Q: What does LAK with a full core hole on r2SCAN geometries give for an O atom (neighbours Zn at 1.95 Å (which has 4 O), Zn at 1.98 Å (4 O), In at 2.13 Å (5 O), In at 2.28 Å (5 O); 2.48 Å from the defect) at an O vacancy (charge 0; the missing O was bonded to 2 In and 2 Zn; nearest metals Zn at 1.7 Å, In at 1.9 Å, In at 2.3 Å, Zn at 2.3 Å and Zn at 2.9 Å) in amorphous In-Zn oxide (In:Zn = 1:5) (1 eV broadening, energy scale calibrated to ZnO's measured peak) (remark: not checked against measurements; a learned potential made the glass; it may ionize in a larger cell)?
A: The O K-edge absorption cross section at the 1st of 2 peaks is 1.07 Mb and the absolute height of the 2nd of 2 peaks in the oxygen K-edge absorption spectrum is 0.43 Mb.

Q: What does r2SCAN with half a core hole give for an O atom (of a hydroxyl; neighbours Zn at 2.06 Å (which has 4 O), In at 2.08 Å (5 O), Zn at 2.14 Å (5 O); H at 1.037 Å; 1.04 Å from the defect) at interstitial H (charge +1; as a hydroxyl; nearest metals In at 2.4 Å, Zn at 2.4 Å, Zn at 2.5 Å, Zn at 2.6 Å and Zn at 2.7 Å) in In-Ga-Zn oxide (amorphous, 2:1:3 metal atomic ratio) (broadening of 1 eV, energy axis shifted so the ZnO peak matches experiment) (remark: not checked against measurements; a learned potential made the glass)?
A: The O K-edge absorption cross section at the 1st of 2 peaks is 1.01 Mb and the absolute height of the 2nd of 2 peaks in the oxygen K-edge absorption spectrum is 1.31 Mb.

Q: What does r2SCAN with a full core hole give for an O atom (neighbours Zn at 1.93 Å (which has 4 O), In at 2.04 Å (5 O), In at 2.20 Å (6 O)) in In-Ga-Zn oxide (amorphous, 2:1:2 metal atomic ratio) (defect-free, melt-quenched sample 6, broadened by 1 eV, energy scale aligned to the experimental peak of ZnO) (remark: not checked against measurements; a learned potential made the glass)?
A: The O K-edge absorption cross section at the 1st of 4 peaks is 0.84 Mb, the absolute height of the 2nd of 4 peaks in the oxygen K-edge absorption spectrum is 0.86 Mb, the σ_peak (O K-edge XAS, peak 3 of 4) is 0.41 Mb and the photoabsorption cross-section σ at O K-edge peak 4 of 4 is 0.44 Mb.

Q: What does r2SCAN with a full core hole give for an O atom (neighbours In at 2.10 Å (which has 5 O), In at 2.12 Å (5 O), In at 2.25 Å (6 O), In at 2.41 Å (6 O)) in In-Ga-Zn oxide (amorphous, 2:1:1 metal atomic ratio) (defect-free, melt-quenched sample 5, broadened by 1 eV, energy scale aligned to the experimental peak of ZnO) (remark: not checked against measurements; a learned potential made the glass)?
A: The O K-edge absorption cross section at the 1st of 2 peaks is 1.37 Mb and the absolute height of the 2nd of 2 peaks in the oxygen K-edge absorption spectrum is 0.68 Mb.

Task: estimate the LAK with a full core hole on r2SCAN geometries result for an O atom (neighbours Zn at 2.07 Å (which has 4 O), In at 2.14 Å (6 O), In at 2.18 Å (5 O), In at 2.25 Å (5 O)) in amorphous In-Zn-O with In:Zn = 2:1 (defect-free, melt-quenched sample 3, broadened by 1 eV, energy scale aligned to the experimental peak of ZnO) (remark: not checked against measurements; a learned potential made the glass).
Answer: O K-edge absorption cross section at the 1st of 3 peaks 1.20 Mb, absolute height of the 2nd of 3 peaks in the oxygen K-edge absorption spectrum 0.56 Mb and σ_peak (O K-edge XAS, peak 3 of 3) 0.48 Mb

Q: What does r2SCAN with a full core hole give for an O atom (neighbours Ga at 1.85 Å (which has 4 O), Ga at 1.88 Å (5 O), Ga at 1.93 Å (4 O); 2.61 Å from the defect) at an O vacancy (charge 0; the missing O was bonded to 2 Ga and 1 Zn; nearest metals Ga at 1.4 Å, Zn at 1.7 Å, Ga at 1.8 Å, Zn at 3.3 Å and Ga at 3.5 Å) in amorphous Ga-Zn oxide (Ga:Zn = 2:1) (1 eV broadening, energy scale calibrated to ZnO's measured peak) (remark: not checked against measurements; a learned potential made the glass)?
A: The O K-edge absorption cross section at the 1st of 3 peaks is 1.11 Mb, the absolute height of the 2nd of 3 peaks in the oxygen K-edge absorption spectrum is 0.82 Mb and the σ_peak (O K-edge XAS, peak 3 of 3) is 0.73 Mb.

Task: estimate the LAK with a full core hole on r2SCAN geometries result for an O atom (neighbours Zn at 1.94 Å (which has 4 O), Zn at 1.97 Å (4 O), Zn at 2.03 Å (4 O), Zn at 2.07 Å (5 O)) in amorphous Ga-Zn oxide (Ga:Zn = 1:5) (defect-free, quenched sample 4, 1 eV broadening, energy scale calibrated to ZnO's measured peak) (remark: not checked against measurements; a learned potential made the glass).
Answer: O K-edge absorption cross section at the 1st of 3 peaks 1.05 Mb, absolute height of the 2nd of 3 peaks in the oxygen K-edge absorption spectrum 0.99 Mb and σ_peak (O K-edge XAS, peak 3 of 3) 0.38 Mb

Q: What does LAK with a full core hole on r2SCAN geometries give for an O atom (neighbours Zn at 1.87 Å (which has 3 O), Zn at 2.02 Å (4 O), Zn at 2.08 Å (4 O), In at 2.26 Å (5 O); 1.49 Å from the defect) at an O vacancy (charge +2; the missing O was bonded to 1 In and 3 Zn; nearest metals Zn at 2.1 Å, Zn at 2.1 Å, In at 2.5 Å, Zn at 2.8 Å and In at 3.3 Å) in amorphous In-Zn-O with In:Zn = 1:3 (broadening of 1 eV, energy axis shifted so the ZnO peak matches experiment) (remark: not checked against measurements; a learned potential made the glass)?
A: The O K-edge absorption cross section at the 1st of 4 peaks is 1.34 Mb, the absolute height of the 2nd of 4 peaks in the oxygen K-edge absorption spectrum is 0.70 Mb, the σ_peak (O K-edge XAS, peak 3 of 4) is 0.44 Mb and the photoabsorption cross-section σ at O K-edge peak 4 of 4 is 0.47 Mb.

Q: What does LAK with a full core hole on r2SCAN geometries give for an O atom (neighbours Zn at 1.95 Å (which has 4 O), Zn at 1.96 Å (3 O), Zn at 2.05 Å (3 O), In at 2.13 Å (5 O); 3.35 Å from the defect) at an O vacancy (charge 0; the missing O was bonded to 1 In and 2 Zn; nearest metals Zn at 1.6 Å, In at 1.8 Å, Zn at 2.1 Å, Zn at 3.8 Å and In at 4.0 Å) in InGaZnO₄ in a low-density amorphous state at 5.24 g/cm³ (broadening of 1 eV, energy axis shifted so the ZnO peak matches experiment) (remark: not checked against measurements; a learned potential made the glass)?
A: The O K-edge absorption cross section at the 1st of 4 peaks is 0.94 Mb, the absolute height of the 2nd of 4 peaks in the oxygen K-edge absorption spectrum is 0.69 Mb, the σ_peak (O K-edge XAS, peak 3 of 4) is 0.50 Mb and the photoabsorption cross-section σ at O K-edge peak 4 of 4 is 0.39 Mb.

Task: estimate the LAK with a full core hole on r2SCAN geometries result for an O atom (neighbours Zn at 1.98 Å (which has 4 O), In at 2.08 Å (5 O), In at 2.15 Å (6 O)) in amorphous In-Zn-O with In:Zn = 5:1 (defect-free, melt-quenched sample 3, broadened by 1 eV, energy scale aligned to the experimental peak of ZnO) (remark: not checked against measurements; a learned potential made the glass).
Answer: O K-edge absorption cross section at the 1st of 3 peaks 0.94 Mb, absolute height of the 2nd of 3 peaks in the oxygen K-edge absorption spectrum 0.70 Mb and σ_peak (O K-edge XAS, peak 3 of 3) 0.40 Mb

Task: estimate the r2SCAN with half a core hole result for an O atom (neighbours Ga at 1.88 Å (which has 4 O), Zn at 2.06 Å (4 O), Zn at 2.09 Å (4 O), In at 2.17 Å (5 O); 2.38 Å from the defect) at an O vacancy (charge +2; the missing O was bonded to 1 Ga and 3 Zn; nearest metals Zn at 2.2 Å, Ga at 2.3 Å, Zn at 2.5 Å, Zn at 2.6 Å and Ga at 3.1 Å) in In-Ga-Zn oxide (amorphous, 1:3:6 metal atomic ratio) (broadening of 1 eV, energy axis shifted so the ZnO peak matches experiment) (remark: not checked against measurements; a learned potential made the glass; includes a lasting rearrangement of the glass).
Answer: O K-edge absorption cross section at the 1st of 4 peaks 1.27 Mb, absolute height of the 2nd of 4 peaks in the oxygen K-edge absorption spectrum 0.99 Mb, σ_peak (O K-edge XAS, peak 3 of 4) 0.85 Mb and photoabsorption cross-section σ at O K-edge peak 4 of 4 0.52 Mb

Task: estimate the r2SCAN with a full core hole result for an O atom (neighbours Zn at 1.96 Å (which has 4 O), Zn at 2.00 Å (4 O), In at 2.14 Å (5 O), In at 2.35 Å (6 O)) in In-Ga-Zn oxide (amorphous, 5:1:6 metal atomic ratio) (defect-free, melt-quenched sample 5, broadened by 1 eV, energy scale aligned to the experimental peak of ZnO) (remark: not checked against measurements; a learned potential made the glass).
Answer: O K-edge absorption cross section at the 1st of 2 peaks 0.97 Mb and absolute height of the 2nd of 2 peaks in the oxygen K-edge absorption spectrum 0.97 Mb

Q: What does r2SCAN with half a core hole give for an O atom (neighbours Ga at 1.83 Å (which has 4 O), Ga at 2.01 Å (5 O), In at 2.24 Å (5 O); 3.27 Å from the defect) at an O vacancy (charge 0; the missing O was bonded to 2 In and 2 Ga; nearest metals In at 2.0 Å, In at 2.0 Å, Ga at 2.1 Å, Ga at 2.5 Å and Ga at 3.1 Å) in amorphous In-Ga-O with In:Ga = 1:5 (broadening of 1 eV, energy axis shifted so the ZnO peak matches experiment) (remark: not checked against measurements; a learned potential made the glass)?
A: The O K-edge absorption cross section at the 1st of 2 peaks is 1.37 Mb and the absolute height of the 2nd of 2 peaks in the oxygen K-edge absorption spectrum is 0.79 Mb.

Task: estimate the LAK with a full core hole on r2SCAN geometries result for an O atom (of a hydroxyl; neighbours In at 2.19 Å (which has 6 O), In at 2.20 Å (6 O), In at 2.32 Å (5 O); H at 1.005 Å; 1.01 Å from the defect) at interstitial H (charge +1; as a hydroxyl; nearest metals Ga at 2.6 Å, Zn at 2.6 Å, In at 2.7 Å, In at 2.7 Å and In at 2.7 Å) in In-Ga-Zn oxide (amorphous, 2:3:1 metal atomic ratio) (broadening of 1 eV, energy axis shifted so the ZnO peak matches experiment) (remark: not checked against measurements; a learned potential made the glass; the structure isn't a minimum in HSE06; includes a lasting rearrangement of the glass).
Answer: O K-edge absorption cross section at the 1st of 3 peaks 0.64 Mb, absolute height of the 2nd of 3 peaks in the oxygen K-edge absorption spectrum 1.45 Mb and σ_peak (O K-edge XAS, peak 3 of 3) 0.36 Mb

Q: What does LAK with a full core hole on r2SCAN geometries give for an O atom (neighbours Ga at 1.83 Å (which has 4 O), Ga at 1.92 Å (5 O), Ga at 1.98 Å (5 O)) in amorphous In-Ga-Zn oxide (In:Ga:Zn = 1:4:1) (defect-free, quenched sample 1, 1 eV broadening, energy scale calibrated to ZnO's measured peak) (remark: not checked against measurements; a learned potential made the glass)?
A: The O K-edge absorption cross section at the 1st of 4 peaks is 0.95 Mb, the absolute height of the 2nd of 4 peaks in the oxygen K-edge absorption spectrum is 0.85 Mb, the σ_peak (O K-edge XAS, peak 3 of 4) is 0.55 Mb and the photoabsorption cross-section σ at O K-edge peak 4 of 4 is 0.46 Mb.

Q: What does r2SCAN with half a core hole give for an O atom (of a hydroxyl; neighbours In at 2.09 Å (which has 5 O), In at 2.19 Å (6 O); H at 0.985 Å; 0.98 Å from the defect) at interstitial H (charge +1; as a hydroxyl; nearest metals In at 2.5 Å, In at 2.7 Å, In at 2.7 Å, In at 2.9 Å and Ga at 2.9 Å) in amorphous In-Ga-Zn oxide (In:Ga:Zn = 3:2:1) (1 eV broadening, energy scale calibrated to ZnO's measured peak) (remark: not checked against measurements; a learned potential made the glass)?
A: The O K-edge absorption cross section at the 1st of 2 peaks is 0.74 Mb and the absolute height of the 2nd of 2 peaks in the oxygen K-edge absorption spectrum is 1.66 Mb.

Task: estimate the r2SCAN with half a core hole result for an O atom (neighbours Ga at 1.82 Å (which has 4 O), In at 2.17 Å (6 O), Ga at 2.23 Å (6 O), In at 2.28 Å (6 O)) in amorphous In-Ga-O with In:Ga = 2:1 (defect-free, quenched sample 5, rearranged to a lower-energy structure, broadened by 1 eV, energy axis aligned to the experimental ZnO peak) (remark: not checked against measurements; a learned potential made the glass).
Answer: O K-edge absorption cross section at the 1st of 2 peaks 1.35 Mb and absolute height of the 2nd of 2 peaks in the oxygen K-edge absorption spectrum 1.05 Mb

Task: estimate the r2SCAN with half a core hole result for an O atom (neighbours Ga at 1.86 Å (which has 5 O), Ga at 1.89 Å (5 O), In at 2.23 Å (6 O), In at 2.29 Å (6 O)) in amorphous In-Ga-Zn oxide (In:Ga:Zn = 4:1:1) (defect-free, quenched sample 1, 1 eV broadening, energy scale calibrated to ZnO's measured peak) (remark: not checked against measurements; a learned potential made the glass).
Answer: O K-edge absorption cross section at the 1st of 3 peaks 0.93 Mb, absolute height of the 2nd of 3 peaks in the oxygen K-edge absorption spectrum 1.26 Mb and σ_peak (O K-edge XAS, peak 3 of 3) 1.06 Mb

Q: What does r2SCAN with a full core hole give for an O atom (neighbours Zn at 1.95 Å (which has 4 O), Zn at 2.00 Å (4 O), Zn at 2.02 Å (4 O), In at 2.13 Å (5 O)) in amorphous In-Zn-O with In:Zn = 1:1 (defect-free, melt-quenched sample 7, broadened by 1 eV, energy scale aligned to the experimental peak of ZnO) (remark: not checked against measurements; a learned potential made the glass)?
A: The O K-edge absorption cross section at the 1st of 2 peaks is 1.03 Mb and the absolute height of the 2nd of 2 peaks in the oxygen K-edge absorption spectrum is 0.45 Mb.

Task: estimate the r2SCAN with half a core hole result for an O atom (neighbours Ga at 1.83 Å (which has 4 O), Ga at 1.95 Å (5 O), Zn at 2.07 Å (4 O)) in amorphous Ga-Zn-O with Ga:Zn = 5:1 (defect-free, melt-quenched sample 3, broadened by 1 eV, energy scale aligned to the experimental peak of ZnO) (remark: not checked against measurements; a learned potential made the glass).
Answer: O K-edge absorption cross section at the 1st of 3 peaks 1.12 Mb, absolute height of the 2nd of 3 peaks in the oxygen K-edge absorption spectrum 1.07 Mb and σ_peak (O K-edge XAS, peak 3 of 3) 0.86 Mb

Q: What does LAK with a full core hole on r2SCAN geometries give for an O atom (neighbours Ga at 1.91 Å (which has 5 O), In at 2.07 Å (5 O), In at 2.15 Å (7 O)) in amorphous In-Ga-O with In:Ga = 1:2 (defect-free, melt-quenched sample 3, broadened by 1 eV, energy scale aligned to the experimental peak of ZnO) (remark: not checked against measurements; a learned potential made the glass)?
A: The O K-edge absorption cross section at the 1st of 3 peaks is 0.92 Mb, the absolute height of the 2nd of 3 peaks in the oxygen K-edge absorption spectrum is 0.73 Mb and the σ_peak (O K-edge XAS, peak 3 of 3) is 0.72 Mb.

Task: estimate the r2SCAN with a full core hole result for an O atom (of a hydroxyl; neighbours Zn at 1.94 Å (which has 4 O), Zn at 2.14 Å (5 O), Zn at 2.16 Å (4 O); H at 0.967 Å; 0.97 Å from the defect) at interstitial H (charge +1; as a hydroxyl; nearest metals Zn at 2.5 Å, Zn at 2.6 Å, Zn at 2.6 Å, Zn at 2.9 Å and Zn at 3.0 Å) in In-Ga-Zn oxide (amorphous, 1:1:2 metal atomic ratio) (broadening of 1 eV, energy axis shifted so the ZnO peak matches experiment) (remark: not checked against measurements; a learned potential made the glass; includes a lasting rearrangement of the glass).
Answer: O K-edge absorption cross section at the 1st of 3 peaks 1.58 Mb, absolute height of the 2nd of 3 peaks in the oxygen K-edge absorption spectrum 0.61 Mb and σ_peak (O K-edge XAS, peak 3 of 3) 0.54 Mb

Task: estimate the LAK with a full core hole on r2SCAN geometries result for an O atom (neighbours In at 2.12 Å (which has 5 O), In at 2.14 Å (6 O), In at 2.22 Å (5 O), In at 2.28 Å (6 O)) in amorphous In₂O₃ (defect-free, melt-quenched sample 7, broadened by 1 eV, energy scale aligned to the experimental peak of ZnO) (remark: not checked against measurements; a learned potential made the glass).
Answer: O K-edge absorption cross section at the 1st of 2 peaks 1.30 Mb and absolute height of the 2nd of 2 peaks in the oxygen K-edge absorption spectrum 0.77 Mb

Q: What does r2SCAN with a full core hole give for an O atom (of a hydroxyl; neighbours Zn at 2.02 Å (which has 4 O), In at 2.16 Å (5 O), In at 2.34 Å (6 O); H at 1.010 Å; 1.01 Å from the defect) at interstitial H (charge +1; as a hydroxyl; nearest metals Zn at 2.4 Å, Zn at 2.6 Å, Zn at 2.6 Å, In at 2.7 Å and In at 2.8 Å) in amorphous In-Zn-O with In:Zn = 1:2 (broadening of 1 eV, energy axis shifted so the ZnO peak matches experiment) (remark: not checked against measurements; a learned potential made the glass)?
A: The O K-edge absorption cross section at the 1st of 2 peaks is 0.76 Mb and the absolute height of the 2nd of 2 peaks in the oxygen K-edge absorption spectrum is 1.65 Mb.